When monoclinic Mo3WSeTe7 [#6] is calculated with rev-vdW-DF2, the mean density of states in a window of roughly ±0.4 eV centred on E_F is 0.341 states/eV per atom.
We ran DFT (LDA) on N on the O site (NO) (4-fold site) in monoclinic HfO2 (12.5% N-doped) and found that its total magnetic moment per cell is 1 Bohr magnetons and its largest local magnetic moment (spin contribution) is 0.240 Bohr magnetons.
We ran WC on the (100) surface of In2GaNAs2 [Imm2] (7.8 Å film) and found that its EA is 4.1 eV.
We ran PBE+D3(BJ) on vanadium on the Ta site in hexagonal WTaS4 [#187] (1 of 4 replaced) and found that its substitution energy is 0.5 eV.